Q: What does r2SCAN give for an O atom (bonded to 1 In, 1 Ga and 2 Zn; to 1 In, 1 Ga and 1 Zn without the defect; 2.54 Å from the defect) at interstitial H (charge -1; as H on metal; nearest metals Zn at 1.6 Å, Ga at 1.7 Å, Zn at 3.0 Å, Zn at 3.2 Å and Ga at 3.3 Å) in InGaZnO₄ (amorphous) (remark: not checked against measurements; a learned potential made the glass; usually not the lowest form at this charge; without the cell's charged background, about 0.2 eV higher per unit of positive charge; with the core hole its sign may differ)?
A: The initial-state O 1s binding-energy shift (relative to its element's mean in the defect-free film) is -0.31 eV and the initial-state O 1s binding-energy shift (relative to the same atom without the defect) is -0.02 eV.